| Formula | Symmetry | System | Theory | Remark | Result |
|---|---|---|---|---|---|
| CaZrF$_{6}$ (calcium hexafluorozirconate) | Cmme, orthorhombic | neutral calcium-on-zirconium antisite defect, 32-atom cell, from the pure elements | HSE | doubtful: it includes the strain energy of another functional's geometry | formation energy E$_{f}$ 10.95 eV |
| K6H4ClF | C2/m | - | r²SCAN | - | formation enthalpy -1.03 eV/atom |
| orthorhombic magnesium silicon nitride | Pna2$_{1}$, orthorhombic | lutetium at the magnesium position, 1 in 8 | optB86b-vdW | - | net magnetic moment of the simulation cell (spin only) 0.925 μ_B; largest atomic spin magnetic moment 0.295 μ_B |
| Y$_{5}$Zr$_{3}$N$_{8}$ | R$\bar{3}$m, rhombohedral | neutral yttrium vacancy (site 1 of 3), 32-atom cell, from the pure elements | PET-OMat-S (machine-learned potential) | - | formation energy E$_{f}$ 4.93 eV |
| Ba$_{2}$Ti$_{2}$Fe$_{2}$As$_{4}$O | Fmmm, orthorhombic | phosphorus at the arsenic position (next to 4 Ti), 1 in 12 | PET-MAD-S 1.6 (machine-learned potential) | - | substitution energy E$_{sub}$ -0.13 eV |
| MoAgCl$_{6}$ | R$\bar{3}$, rhombohedral | niobium at the molybdenum position, 1 in 4 | SevenNet-l3i5 (machine-learned potential) | - | substitution energy E$_{sub}$ -2.36 eV |
| Sc$_{3}$Hf$_{2}$ZrRu$_{3}$Ir$_{3}$ | Imm2, orthorhombic | - | GGA-PBEsol | - | aggregate compressional wave velocity V$_{P}$ 5.087 km s⁻¹; transverse acoustic velocity v$_{T}$ in polycrystalline form 2.726 km s⁻¹; θ$_{D}$ from the mean sound velocity 356.4 K |
| Pt3In | I4/mmm | (100) surface, 4.1 Å film | HSE | - | work function 4.97 eV |